First-principles data

Within r²SCAN, Sc2Fe2Ga (Immm, orthorhombic) is found to have an ωp of 2.44 eV, a square root of the mean-square Fermi velocity of 2.38 ×10⁵ m/s, a ρ0λ product of 22.3 ×10⁻¹⁶ Ω m², a minimum unscreened plasma frequency of 1.95 eV, a maximum plasma frequency of 3.08 eV and a figure of merit ρλ along the optimal transport axis of 17.0 ×10⁻¹⁶ Ω m². Within r2SCAN+rVV10 shifted to the HSE06 gap, C10H10N2O4 (P2_1/c, monoclinic) is found to have a direct-transition absorption onset at α = 1 × 10⁴ cm⁻¹ of 3.79 eV, a computed onset–gap separation (E_onset − E_gap) of 0.37 eV, a direct-transition absorption onset at α = 10 × 10⁴ cm⁻¹ of 4.13 eV, an absorption coefficient at 589 nm from direct transitions of 0.00 per μm and a limiting efficiency of a 0.5-micrometre-thick solar cell based on the direct absorption spectrum of 0.5 %.